DFT results

When Sc8Si5C (I-4, no. 82) is calculated with PET-OMat-S (machine-learned potential) (remark: doubtful: the cell and its end members may not have kept one structure), the energy of mixing from Sc4C3 and Sc4Si3 in the I-43d structure is 67.55 meV/atom.